Computed values

PBE predicts that 3R-CuInO₂ (remark: doubtful: the gap is so narrow that the bands may be inverted) has a hole mass (harmonic mean over directions) of 3.371 m_e.

r2SCAN gives Mg₂GeO₄ (Fd-3m, No. 227) (+2.25% biaxial strain in the (001) plane) (remark: doubtful) a hole mass (harmonic mean over directions) of 0.959 m_e.

GLLB-SC gives Cs₃Bi (Fm-3m, No. 225) a hole mass (harmonic mean over directions) of 0.920 m_e.

r2SCAN predicts that AlBP₂ (P3m1, No. 156) (+1% biaxial strain in the (11-20) plane) has a hole mass (harmonic mean over directions) of 0.407 m_e.